Simulation summary

With r²SCAN+rVV10, we obtain for Si(100)-(2×1), with one F on each dimer atom (remark: a thin slab's edges, which may be those of its other face) a VBM energy with respect to the vacuum level of -6.68 eV and an energy of the bottom of the conduction band, with the vacuum level as zero of -5.48 eV.

With HSE06//r²SCAN+rVV10, we obtain for hydroxylated β-Ga2O3(010), with 5.8 terminal OH and 5.8 bridging OH per nm² (remark: a thin slab's edges, which may be those of its other face) a VBM energy with respect to the vacuum level of -7.78 eV and an energy of the bottom of the conduction band, with the vacuum level as zero of -3.10 eV.

Calculations on a free monolayer of MoS2 with r²SCAN+rVV10 (remark: a thin slab's edges, which may be those of its other face) yield a VBM energy with respect to the vacuum level of -6.16 eV and an energy of the bottom of the conduction band, with the vacuum level as zero of -4.40 eV.

Calculations on bare β-Si3N4(0001) with r²SCAN+rVV10 (remark: the surface is metastable, as it has a lower form; a thin slab's edges, which may be those of its other face) yield a VBM energy with respect to the vacuum level of -6.19 eV and an energy of the bottom of the conduction band, with the vacuum level as zero of -3.35 eV.

With r²SCAN+rVV10+SOC, we obtain for free-standing monolayer WS2 (2H) under 2% biaxial tension (remark: such values missed their lab check) an absolute VBM energy (vacuum level = 0) of -5.79 eV.